{"compound": "RuOCl₂", "space_group": "Immm, orthorhombic", "method": "r²SCAN+rVV10", "electron effective mass [m_e]": 0.48}
{"compound": "CaBa₃Se₄", "space_group": "P4/mmm, tetragonal", "method": "r²SCAN+rVV10", "electron effective mass [m_e]": 0.45}
{"compound": "CdRhF6", "space_group": "R-3", "method": "r2SCAN", "electron effective mass [m_e]": 14.00}
{"compound": "HfCrNaO₄", "space_group": "Imma, orthorhombic", "method": "r²SCAN+U", "electron effective mass [m_e]": 2.10}
{"compound": "Sr6MnIn(BO3)6", "space_group": "P-1", "method": "r²SCAN+U", "electron effective mass [m_e]": 38.00}
{"compound": "Li2CeNpSe4", "space_group": "P2/m", "method": "r2SCAN", "electron effective mass [m_e]": 0.52}
{"compound": "In₃ScNa₄S₈", "space_group": "R3̄m, rhombohedral", "method": "r2SCAN", "electron effective mass [m_e]": 0.50}
{"compound": "URbO₃F", "space_group": "P2₁/m, monoclinic", "method": "r2SCAN", "electron effective mass [m_e]": 27.00}
{"compound": "AgSrF₆", "space_group": "P1̄, triclinic", "method": "r2SCAN", "electron effective mass [m_e]": 4.40}
{"compound": "FeLi₄H₆", "space_group": "R3̄c, rhombohedral", "method": "r2SCAN", "electron effective mass [m_e]": 1.20}
{"compound": "Sc₂Ba₃TeO₉", "space_group": "P6₃mc, hexagonal", "method": "r2SCAN", "electron effective mass [m_e]": 1.10}
{"compound": "RaAt2", "space_group": "Fm-3m", "method": "r²SCAN+rVV10", "electron effective mass [m_e]": 0.23}
{"compound": "SrS₂H₂", "space_group": "P3̄m1, trigonal", "method": "r²SCAN+rVV10", "electron effective mass [m_e]": 0.62}
{"compound": "CaNpCl6", "space_group": "C2/m", "method": "r²SCAN+rVV10", "electron effective mass [m_e]": 11.00}
{"compound": "BiYO₄", "space_group": "C2/c, monoclinic", "method": "r2SCAN", "electron effective mass [m_e]": 0.39}
{"compound": "GaCa₂F₇", "space_group": "Pnma, orthorhombic", "method": "r2SCAN", "electron effective mass [m_e]": 0.60}